Calculated properties

Zr2Hf3N5 in C2/m, -3% uniaxial strain along [100] / r2SCAN / longest distance from N to its first shell of neighbours: 2.349 Å / mean transverse strain: 0.895 %
orthorhombic ZnSiN2 in Pna21, -2% biaxial strain in the (010) plane / PBE / longest distance from N to its first shell of neighbours: 1.754 Å / strain normal to the (010) plane: 1.482 %